Simulation summary

[the study of adsorption in the RPA (on RPBE's orbitals and r2SCAN's structures)] (001) CdMg4O5 surface (I4/m, tetragonal), sites: 1: ΔE_H* (RPA) = 1.15 eV